* wurtzite AlN in P63mc, Au on Al's site, charge +1, spin 3/2, about C3v symmetry, nucleus: N with 4 Al at 1.87 to 1.90 Å, 4.8 Å from the atom with the most spin, mean of 6 alike: HSE06 isotropic hyperfine parameter A_iso of ¹⁴N 0.76 MHz, dipolar hyperfine coupling T of ¹⁴N (A∥ = A_iso + 2T) 0.54 MHz, e²Qq/h (¹⁴N) -0.04 MHz, net spin within the atom's Voronoi cell 0.026 electrons, local s-channel spin population (PAW-sphere projection) 0.001 electrons, p-orbital spin population in the atom's PAW sphere 0.020 electrons